Computed values

## outward migration of atomic boron at the silicon-terminated (111) surface of NiSi2, B_sub → B_ads at 2.0 atoms nm⁻², minimum-energy sites, subsurface site taken within the first 2.58 Å
rev-vdW-DF2 results
remark: not checked against measurements; a host atom moved far off its site; metastable, as a structure with a displaced host atom lies lower; a lower route may have been missed; a lower minimum on the inner side makes the barrier from there higher; rough, as the saddle is mainly a motion of other atoms; the saddle leads to a state with a displaced host atom
zero-point energy (ZPE) contribution to the activation barrier: -0.03 eV
frequency factor at 300 °C: 8.3e+12 s⁻¹